DFT results

Calculations on Pb4MgS5 (R3m) with PET-OMAD-S (machine-learned potential) yield a frequency of the lowest Γ-point optical mode (negative values denote imaginary frequencies) of -32.12 cm-1. With PET-OMAD-S (machine-learned potential), we obtain for Si4C3Ge (P-43m) (at p = 1.5 GPa) (remark: metallic, and in good metals electrons carry most of the heat; the lattice part leaves out scattering by electrons, so may be too high) a mean κ_lat (T = 300 K) of 71.47 W m⁻¹ K⁻¹ and a Tr(κL)/3 at 300 K with zero isotopic mass variance of 86.18 W m⁻¹ K⁻¹. Calculations on Al2NaS3I (Cm) ((001) biaxial strain, ε = -0.75%) with r2SCAN meta-GGA yield a strain energy of 0.660 meV atom⁻¹ and an avg. in-plane stress (+ = tension) of -0.537 GPa. Calculations on CdZn4STe4 (I-4) (on the lattice of MgZn4STe4) with PBEsol+D3(BJ) yield a calculated VBM–CBM gap of 1.05 eV. Calculations on InHg2CuTe4 (I-42m) with HSE06 hybrid DFT yield a calculated direct band gap of 0.421 eV. Calculations on AlCu2Ti (Fm-3m) ((001) biaxial strain, ε = -0.8%) with EAM (force field) yield a strain energy of -0.361 meV atom⁻¹ and an avg. in-plane stress (+ = tension) of 0.527 GPa. With HSE06 hybrid DFT, we obtain for In2Pt (Fm-3m) (shear strain of +4.5% between the [110] and [001] directions) (remark: without LO-TO splitting) a highest Γ-point phonon frequency of 144 cm-1. With r2SCAN meta-GGA, we obtain for LaCuOTe (P4/nmm) (remark: without LO-TO splitting) a highest Γ-point phonon frequency of 409 cm-1. With SevenNet-l3i5 (machine-learned potential), we obtain for Rb2NaInBr4 (P2/m) an atomic volume of 38.2 Å³ per atom. Calculations on Ag2BaSi2 (I4/mmm) ((110) biaxial strain, ε = +2%) with r2SCAN meta-GGA yield an out-of-plane strain ε⊥ for the (110) orientation of -1.398 %. With HSE06 hybrid DFT, we obtain for ordered KAuSe0.5Te0.25S0.25 (Imm2) a calculated VBM–CBM gap of 2.75 eV. Calculations on Ba3In2O6 (I4/mmm) (+4.5% shear strain between [110] and [001]) with BEEF-vdW yield a strain energy of 4.271 meV atom⁻¹ and a shear stress component of 1.675 GPa. With DFT (PBEsol), we obtain for CuNiZr (I4mm) a Debye temperature derived from elastic moduli of 353.1 K. Calculations on NbV4W (F-43m) with PBEsol+SOC yield a density of states within about 0.2 eV of the Fermi energy of 0.562 states/eV per atom. Calculations on Ba2SrMn2O8 (R-3m) (-0.75% biaxial strain in the (0001) plane) with DFT (PBEsol) (remark: without LO-TO splitting) yield a highest Γ-point phonon frequency of 859 cm-1. Calculations on Rh5W3 (Amm2) with r2SCAN meta-GGA yield a formation energy from the elements of -0.19 eV atom⁻¹. With PET-OMat-S (machine-learned potential), we obtain for KLuO2 (R3m) a bulk modulus B of 83 GPa. With r2SCAN meta-GGA, we obtain for Ga7Pd (Fm-3m) an atomic volume of 16.6 Å³ per atom. With r2SCAN meta-GGA, we obtain for Pt2PdPbO6 (Cmmm) a formation energy from the elements of -0.74 eV atom⁻¹. With HISS, we obtain for ZnAu4La (F-43m) (lattice fixed to that of LaPt4Zn) a calculated VBM–CBM gap of 0.00 eV. With DFT (PBEsol), we obtain for SnAlNaTeSe3 (P1) (at p = 4 GPa) an atomic volume of 25.3 Å³ per atom. Calculations on ordered Hg0.25Cd0.75Te (I-42m) with PET-OMAD-S (machine-learned potential) yield a mean κ_lat (T = 300 K) of 1.891 W m⁻¹ K⁻¹, a basal-plane (⊥ c) lattice thermal conductivity at T = 300 K of 1.913 W m⁻¹ K⁻¹, a κL along the c axis at 300 K of 1.848 W m⁻¹ K⁻¹ and a Tr(κL)/3 at 300 K with zero isotopic mass variance of 1.901 W m⁻¹ K⁻¹. Calculations on SnPb2STe2 (P3m1) ((0001) biaxial strain, ε = -1.6%) with r2SCAN meta-GGA (remark: without LO-TO splitting) yield a highest Γ-point phonon frequency of 180 cm-1. With r²SCAN+SOC, we obtain for SnGaV4C2 (P-6m2) a density of states within about 0.2 eV of the Fermi energy of 0.608 states/eV per atom. Calculations on NbOClBr2 (C2) (uniaxial [100] strain of -1.6%) with r²SCAN+D3(BJ) yield a strain energy of 0.482 meV atom⁻¹ and an axial stress under uniaxial loading (tensile positive) of -0.392 GPa. With PET-OMAD-S (machine-learned potential), we obtain for Ru2TaSi (P4/mmm) a frequency of the lowest Γ-point optical mode (negative values denote imaginary frequencies) of 127.2 cm-1. With PBEsol+DMFT, we obtain for Ti2Mg (C2/m) a largest long-lived d-shell local moment in the paramagnetic state of 0.097 μ_B, a largest instantaneous d-shell magnetic moment of 1.700 μ_B and a quasiparticle mass enhancement of 1.197. Calculations on TiGeTe4 (P2_12_12) with DFT (PBEsol) yield a formation energy from the elements of -0.28 eV atom⁻¹. With r2SCAN meta-GGA, we obtain for Pb3ZrSr4O12 (P-1) ((010) biaxial strain, ε = -1.6%) an atomic volume of 14.2 Å³ per atom. Calculations on Sc2Pd2ZnAu (Amm2) with WC yield a calculated VBM–CBM gap of 0.00 eV. Calculations on InAl5AsSb5 (P3m1) with PET-OMat-S+D3(BJ) (machine-learned potential) yield a frequency of the lowest Γ-point optical mode (negative values denote imaginary frequencies) of 29.64 cm-1. Calculations on ZnPd2Mg2 (Immm) with HSE06 hybrid DFT yield a density of states within about 0.2 eV of the Fermi energy of 0.258 states/eV per atom, an isotropic shear modulus μ (Hill approximation) of 29.91 GPa, a Young's modulus E in the Hill approximation of 80.45 GPa, a ν (Hill average) of 0.345, a speed of sound (longitudinal, polycrystalline) of 4.481 km s⁻¹ and a S-wave velocity of the polycrystalline material of 2.182 km s⁻¹.